rock-salt BN by DFT (r2SCAN) (remark: doubtful: it includes the strain energy of another functional's geometry) → E − E(P63/mmc) 1957 meV per atom
hcp Ag, hexagonal close-packed starting structure by SCAN (remark: doubtful: it includes the strain energy of another functional's geometry) → E − E(P63/mmc) 1.24 meV per atom
rhombohedral graphite (C) in R-3m, initial structure: C2/m by AIREBO (force field) (remark: doubtful: it includes the strain energy of another functional's geometry) → E − E(P63/mmc) 0.16 meV per atom